When CsAu(OH)4 (Amm2) is calculated with r2SCAN+rVV10, the cell volume per atom is 12.4 Å³ per atom.
When Ba4 O12 V3 Zr1 (P4mm, #99) is calculated with r²SCAN, the total magnetic moment per atom is 0.00 μB per atom.